Simulation summary

Q: What does PBEsol give for a germanium substitutional on aluminum (Ge_Al) (next to 10 Al and 3 Co) in Co2Al5 (P6_3/mmc) (1 in every 20 substituted)?
A: The average DOS within approximately ±0.4 eV of the Fermi level is 0.289 states/eV per atom.

Task: estimate the PBEsol result for a cobalt substitutional on copper (Co_Cu) in Ti3CuAl2 (P2/m) (1 in every 4 substituted).
Answer: substitutional energy -0.23 eV

Q: What does WC give for HfNi2Ru4Zn (Amm2) (remark: doubtful: it includes the strain energy of another functional's geometry)?
A: The ΔEf is -0.06 eV per atom.

Task: estimate the N12-SX result for the (11-20) surface of Rb4SeTe (R-3m) (5.8 Å film).
Answer: ionization potential 3.50 eV

Task: estimate the HSE06 result for the (101) surface plane of Ga2SnBi2 (I4/mmm) (11.2 Å thick layer).
Answer: calculated band gap 0.00 eV

Task: estimate the MS-B86bl result for LiCu3TiTe4 (P-43m).
Answer: median optical transition energy E_med 3.463 eV

Task: estimate the r²SCAN+rVV10 result for Fe substituting for Mo (next to 6 Te) in NbMo3Se4Te4 (P3m1) (8.33% Fe).
Answer: average DOS within approximately ±0.4 eV of the Fermi level 0.259 states/eV per atom, spin polarization around the Fermi energy 15.88 % and largest atomic spin magnetic moment 2.645 μ_B

Q: What does PBEsol give for a cadmium substitutional on silver (Cd_Ag) (9-fold site) in MgAgSb (I-4c2) (1 in every 8 substituted)?
A: The average DOS within approximately ±0.4 eV of the Fermi level is 0.212 states/eV per atom.

Task: estimate the optB88-vdW result for the (010) surface of Y2IrSi (Amm2) (10.3 Å film).
Answer: average DOS within approximately ±0.2 eV of the Fermi level 0.831 states/eV per atom

Q: What does r²SCAN+D3(BJ)-ATM give for La6RuIr2Rh (R3)?
A: The average DOS within approximately ±0.4 eV of the Fermi level is 0.531 states/eV per atom.

Q: What does HSE06 give for the (100) surface plane of Y3Co (Pnma) (6.9 Å thick layer)?
A: The electron work function is 2.50 eV.

Q: What does PET-MAD-S 1.6+D3(BJ) (machine-learned potential) give for ordered InTe0.75S0.25 (Pm) (remark: doubtful: it relaxed to a cell whose proportions differ from the given one's by over 8%)?
A: The bulk modulus is 28 GPa.

Task: estimate the optB88-vdW result for a neutral vacant titanium site (Va_Ti) (next to 6 Al, 6 Pd and 2 Ti) in Ti3Pd2Al2 (R-3m) (cell size N_atoms = 28).
Answer: average DOS within approximately ±0.4 eV of the Fermi level 0.817 states/eV per atom, spin polarization around the Fermi energy 8.54 %, cell spin magnetic moment 7.422 μ_B and largest atomic spin magnetic moment 1.201 μ_B

Task: estimate the r²SCAN+rVV10 result for a free-standing 2D crystal of TaSn2PtSe8 (Pm) (2L).
Answer: average DOS within approximately ±0.2 eV of the Fermi level 0.229 states/eV per atom

Task: estimate the HSE06 result for Ca3Al2As4 (C2/c).
Answer: calculated largest Eg near the Fermi energy 1.722 eV and calculated E_gap (HOMO-LUMO) 1.722 eV

Q: What does PET-OMAD-S (machine-learned potential) give for SrIn5 (P6/mmm)?
A: The ΔEf is -0.25 eV per atom.